{"formula": "B-for-Si substitution in layer 5 of a-Ti0.33(Si,Ge)0.67/Si0.5Ge0.5 interface sample 4 (site 1, NN: 1 Ge + 3 Si)", "xc": "a tunnelling model on r2SCAN (VASP, relaxed)", "log₁₀(ρ_c in Ω·cm²)": -9.43}
{"formula": "P-doped a-Ti0.50(Si,Ge)0.50/Si0.5Ge0.5 contact (sample 2, dopant on Ge site 1 in plane 2, with 2 Ge and 2 Si neighbors)", "xc": "a tunnelling model on r2SCAN (VASP, relaxed)", "log₁₀(ρ_c in Ω·cm²)": -9.29}
{"formula": "sample 4 of the junction between Si0.5Ge0.5 and amorphous Ti0.33(Si,Ge)0.67 with Sb in place of Ge (atomic layer 3, site 4, first coordination shell: 1 Ti, 1 Ge, 3 Si)", "xc": "a tunnelling model on r2SCAN (VASP, relaxed)", "log₁₀(ρ_c in Ω·cm²)": -9.32}
{"formula": "substitutional P on Si site 12, coordinated by 7 Ti and 1 Si, on the film side of the interface between Si and amorphous Ti0.50Si0.50 (wide sample 1)", "xc": "a tunnelling model on r2SCAN (our DFT code, unrelaxed)", "log₁₀(ρ_c in Ω·cm²)": -9.36}
{"formula": "Al_Si at the a-Ti0.62Si0.38/Si contact (sample 1, plane 2, site 3, neighbours: 1 Ti, 4 Si)", "xc": "a tunnelling model on r2SCAN (VASP, relaxed)", "log₁₀(ρ_c in Ω·cm²)": -9.12}
{"formula": "substitutional As on Si site 11, coordinated by 4 Ti and 3 Si, on the film side of the interface between Si and amorphous Ti0.50Si0.50 (wide sample 5)", "xc": "a tunnelling model on HSE06+SOC", "log₁₀(ρ_c in Ω·cm²)": -8.96}
{"formula": "As substituting for Ge in the amorphous Ti0.50(Si,Ge)0.50 contact film on Si0.5Ge0.5 (site 17 with 5 Ti, 1 Ge and 3 Si neighbors, wide sample 3)", "xc": "a tunnelling model on HSE06+SOC", "log₁₀(ρ_c in Ω·cm²)": -8.80}
{"formula": "In for Si in the film (site 11, with 7 Ti and 2 Si as neighbours) at a contact of amorphous Ti0.50Si0.50 on Si, sample 7", "xc": "a tunnelling model on r2SCAN (VASP, relaxed, spin orbit: False)", "log₁₀(ρ_c in Ω·cm²)": -8.85}